Computed values

Calculations on a (11-20) slab of Si2CGe (P3m1) (3.4 Å film) with GGA-PBEsol yield a work function φ of 4.53 eV.
With GGA-PBEsol, we obtain for a film with its surfaces parallel to the (001) planes of Al2Cu (about 13 Å thick ({111} on the underlying cubic axes), with Ni for the outermost Cu) a work function φ of 4.44 eV.
Calculations on Zn4TeSSe2 (Cm) with PET-OMAD-S (machine-learned potential) yield a G_VRH of 27.15 GPa, a Hill Young's modulus EH of 70.89 GPa, a frequency of the highest optical mode at Γ in the computed cell of 298.4 cm^-1 and an enthalpy of mixing ΔH_mix from the Cm end members Zn2SSe and Zn2TeSe of 20.37 meV per atom.
With HSE06@PBE, we obtain for a two-dimensional structure of BiSbTe3 (P2_1/m) (1 layer) an ionization potential of 5.37 eV.
With GGA-PBE, we obtain for a neutral Se-on-Sb antisite (site 1 of 4) in Sb4SeTe5 (P1) (30-atom cell, from the pure elements) an energy of formation of 1.15 eV.
With MACE-MPA-0 (machine-learned potential), we obtain for TiNbGe2Si2 (C2) a formation energy from the elements of -0.46 eV atom⁻¹.
Calculations on neutral Li_i in CuAu-ordered GaAlN2 (P-4m2) (32-atom cell) with GGA-PBEsol yield a greatest distance moved by any host atom of 0.106 Å.
With GGA-PBEsol, we obtain for Y2SiGeO7 (Cm) an aggregate compressional wave velocity VP of 6.806 km/s, an isotropic aggregate VS of 3.440 km/s and a θD from elastic constants of 482.6 K.
Calculations on the (010) surface of Ga3AlAs2P2 (Cm) (3.9 Å film) with HSE06@PBE yield a calculated minimum direct energy gap of 2.716 eV.
With SevenNet-l3i5 (machine-learned potential), we obtain for Mg2Ti3SnO10 (Cm) an atomic volume of 12.2 Å^3/atom.
Calculations on a (101) slab of Ir2ZnB2 (I4/mmm) (8.6 Å film) with LAK yield a work function φ of 4.45 eV.
With GGA-PBE, we obtain for Si_C in LaB5C (P4mm) (1 in 4) (remark: doubtful) a substitution energy E_sub of 1.84 eV.
Calculations on Pb4SnS5 (Immm) with r²SCAN yield an atomic volume of 26.3 Å^3/atom.
Calculations on Nb substituting for Al in Heusler TiAlRu2 (Fm-3m) (25% Nb) with GGA-PBEsol (remark: doubtful) yield a density of states N(E) averaged over approximately EF ± 0.4 eV of 0.415 states/eV per atom.
Calculations on the (001) surface of Be3Cu (C2/m) (12.8 Å film) with DFT-LDA yield a surface energy per unit area of 2.44 J/m^2.
With GGA-PBEsol, we obtain for a (0001) slab of InGaO3 (R-3) (9.4 Å film) an ionization potential of 6.42 eV.